Computed values

| Crystal | Space group | Functional | Colour CIELAB (L*) | Colour CIELAB (a*) | Colour CIELAB (b*) | Colour CIELAB (C*) |
|---|---|---|---|---|---|---|
| In₂SnSiP₄ | #42 | r²SCAN | 68 | 2 | -2 | 3 |
| SrCuGa₃ | #107 | r²SCAN | 81 | 3 | 5 | 6 |
| Pd₆Au₅Al | #65 | r²SCAN | 82 | 0.00 | 5 | 5 |
| Ca₂PtZn₃ | #194 | r²SCAN | 82 | -3 | 3 | 4 |
| V₄Cr₃Ir | #123 | r²SCAN | 81 | -1 | -2 | 2 |
| La2IrPdAu | P4/nmm | r²SCAN | 77 | 1 | 0.00 | 1 |
| Ta₂NiIr | #123 | r²SCAN | 83 | -3 | 3 | 4 |
| CuInS₂ | #156 | r²SCAN | 60 | -2 | -1 | 2 |
| BaMg₃Pd | #221 | r²SCAN | 73 | -3 | -2 | 3 |
| Ta₃Au₄ | #139 | r²SCAN | 75 | 2 | 2 | 3 |
| La₆CuSe₅ | #12 | r²SCAN+rVV10 | 53 | 32 | 0.00 | 32 |
| Sc4MgAg3 | Pmmm | r²SCAN | 72 | 4 | 1 | 4 |
| CePdP | #194 | r²SCAN | 74 | 1 | 8 | 8 |
| Sc₄Co₂CuZn | #166 | r²SCAN | 75 | 2 | 10 | 10 |
| WMo₇ | #166 | r²SCAN | 81 | 1 | -1 | 1 |
| Ba₅Rh₂Ag | #140 | r²SCAN | 77 | 3 | -2 | 4 |
| Co3Al2Si | P4/mmm | r²SCAN | 70 | -1 | 0.00 | 2 |
| BaIr₂PdGa₄ | #166 | r²SCAN | 78 | -1 | 7 | 7 |
| Y₂RhPt₃In₂ | #156 | r²SCAN | 78 | -1 | 5 | 5 |
| Sc₂ZnSn₂ | #127 | r²SCAN | 79 | -3 | 5 | 6 |
| CrRh2Ir5 | I4/mmm | r²SCAN | 89 | 0.00 | 1 | 1 |
| Y₃MgRu₂ | #123 | r²SCAN | 76 | 2 | 5 | 5 |
| BaPtAl | #62 | r²SCAN | 79 | -1 | 4 | 4 |
| Sr₂Pd₅Si₃ | #72 | r²SCAN | 82 | 1 | 13 | 13 |